## Pb2Fe2OS2F2 [I4/mmm], at p = 2 GPa
DFT (PBEsol) results
remark: without LO-TO splitting
highest Γ-point phonon frequency: 558 cm^-1

## ZnNbF6 [P312]
DFT (PBEsol) results
remark: without LO-TO splitting
highest Γ-point phonon frequency: 595 cm^-1

## Na2MnSnSe4 [I-4]
DFT-LDA results
remark: doubtful: it includes the strain energy of another functional's geometry
formation energy from the elements: -0.55 eV atom⁻¹

## LuSc3C2Cl4 [Pm]
r2SCAN+D3(BJ) results
formation energy from the elements: -1.90 eV atom⁻¹